Calculated properties

Formula  Symmetry  Theory  Remark  Result
triclinic As₆CCa₁₀O₂₇  P1, triclinic  r2SCAN shifted to the HSE06 gap  -  static index of refraction (electronic only) 1.72; electronic part of the relative permittivity (ε_el) 2.96; refractive index at 589 nm 1.74; double refraction at long wavelengths 0.013; birefringence at 589 nm 0.014; Abbe's number 57
CCl₄-III  -  HSE06 hybrid DFT  -  computed smallest direct band-gap energy E_g,dir 5.95 eV; computed band gap with SOC 5.88 eV
trigonal AgCu₂Se₂  P3̄m1, trigonal  r2SCAN+rVV10  -  ρλ along the worst axis 134 ×10⁻¹⁶ Ω m²
rhombohedral Ag₂Au₃F₆  R3̄c, rhombohedral  r2SCAN meta-GGA  -  principal EFG component V_zz at the Ag site -6.86 ×10²¹ V/m²; silver electric field gradient (EFG) asymmetry parameter 0.00; principal EFG component V_zz at the F site 19.4 ×10²¹ V/m²; fluorine electric field gradient (EFG) asymmetry parameter 0.16
tetragonal CCoInNi₂  P4/mmm, tetragonal  r2SCAN meta-GGA  -  spectral reflectance R(λ) at 450 nm 32 %; spectral reflectance R(λ) at 550 nm 42 %; spectral reflectance R(λ) at 633 nm 45 %; spectral reflectance R(λ) at 650 nm 46 %
monoclinic Ba₂Cu₃O₆  P2/m, monoclinic  r2SCAN meta-GGA  -  energy above the convex hull 0.0 meV per atom; energy of cohesion 4.59 eV/atom; crystal density 5.39 g/cm³
monoclinic Ga₃NiSc₆  P2₁/m, monoclinic  r2SCAN meta-GGA  -  average Bader volume of Sc 13.0 Å³; average Bader volume of Ni 29.1 Å³; average Bader volume of Ga 29.2 Å³
tetragonal CrInZr₂  P4/mmm, tetragonal  r2SCAN meta-GGA  -  number of electrons in occupied 4d states per Zr atom 3.1; Zr 4d-band center vs. E_F (occupied states) -1.82 eV; number of electrons in occupied 3d states per Cr atom 5.1; Cr 3d-band center vs. E_F (occupied states) -1.56 eV; number of electrons in occupied 5s states per In atom 1.1; In 5s-band center vs. E_F (occupied states) -6.20 eV
PrH2I  R-3m  r2SCAN+rVV10  -  electron effective mass for density of states calculations 3.7 m_0; effective density of states at the conduction band edge at room temperature 1.8e+20 cm^-3; energy separation to the next conduction band 0.37 eV; effective mass (holes) 0.41 m_0; density-of-states mass m_d* for holes 0.66 m_0; effective density of states in the valence band at room temperature 1.4e+19 cm^-3
hexagonal Cu₂GeSiY₂  P6̄m2, hexagonal  r2SCAN meta-GGA  metallic, and in good metals electrons carry most of the heat  B/G ratio 1.62; longitudinal speed of sound 5.50 km/s; transverse acoustic velocity 3.20 km/s; average sound velocity 3.55 km/s; θ_Debye 397 K; theoretical minimum κ_L 0.93 W m-1 K-1
orthorhombic Ag₂La₅Pd  Pbam, orthorhombic  r2SCAN meta-GGA  -  lightness (L*) 82; a* 0.00; b* (CIELAB color) 12; CIE 1976 a,b chroma 12
orthorhombic GaNiPr  Pnma, orthorhombic  r2SCAN meta-GGA  4f levels left out  computed bandgap 0.00 eV
tetragonal CoNi₂Sb  P4/mmm, tetragonal  r2SCAN meta-GGA  -  enthalpy of formation 0.01 eV/atom
monoclinic CaFeO₅Si  C2/c, monoclinic  r2SCAN+U  -  linear pressure coefficient of E_g 26.0 meV/GPa; computed band gap volume deformation potential -3.20 eV; computed change in the smallest direct energy gap per unit volumetric strain -3.26 eV; logarithmic derivative of the magnetic moment with respect to volume 0.30; bulk modulus of elasticity 123 GPa
orthorhombic Ge₂Zr  Fddd, orthorhombic  r2SCAN meta-GGA  -  shear modulus 88.0 GPa; E-modulus 212 GPa; Poisson's ratio σ 0.20; crystal density 7.24 g/cm³; bulk modulus of elasticity 116 GPa; universal anisotropy factor A_U 0.28
orthorhombic CoPdSc₃  Fmmm, orthorhombic  r2SCAN meta-GGA  -  optical dielectric constant (real part, 633 nm) 2.4; absorptive part ε_2 of the complex permittivity for 633 nm light 16
cubic BaInO₃  Pm3̄m, cubic  r2SCAN meta-GGA  metallic, and in good metals electrons carry most of the heat  B/G ratio 2.56; longitudinal speed of sound 5.22 km/s; transverse acoustic velocity 2.64 km/s; average sound velocity 2.96 km/s; θ_Debye 357 K; theoretical minimum κ_L 0.95 W m-1 K-1
monoclinic Ni₂Zn  P2/m, monoclinic  r2SCAN meta-GGA  -  magnetization 0.22 T; spin polarization at the Fermi level -56 %
orthorhombic MgPdSn  Pnma, orthorhombic  r2SCAN meta-GGA  -  average Bader volume of Mg 7.1 Å³; average Bader volume of Pd 25.1 Å³; average Bader volume of Sn 28.3 Å³
orthorhombic Fe₃Hf₄Ni  Pmmm, orthorhombic  r2SCAN + spin-orbit coupling  -  magnetocrystalline anisotropy coefficient 0.92 MJ/m³; MCA energy 0.24 meV per magnetic atom; total spin magnetisation (μ₀M_spin) 0.18 T
hexagonal BLuNi₄  P6/mmm, hexagonal  r2SCAN meta-GGA  -  ε_2^inter(0.5 eV) 81; ε_2^inter(0.75 eV) 65; ε_2^inter(1 eV) 48; ε_2^inter(1.25 eV) 31; ε_2^inter(1.5 eV) 27; ε_2^inter(2 eV) 25
triclinic O₃VYb  P1̄, triclinic  r2SCAN+U  -  magnetization 0.21 T; spin polarization at the Fermi level 100 %
monoclinic BeCdSe₂  Cm, monoclinic  r2SCAN shifted to the HSE06 gap  -  computed E_onset − E_g 0.17 eV; energy at which direct absorption first reaches 10 per micrometre 3.58 eV; direct absorption coefficient at 589 nm 0.00 per μm; ideal solar cell efficiency for a 0.5 μm thick absorber with direct absorption only 10.0 %
LaIr2SnSb  P4/nmm  r2SCAN meta-GGA  -  optical dielectric constant (real part, 633 nm) 1.4; absorptive part ε_2 of the complex permittivity for 633 nm light 15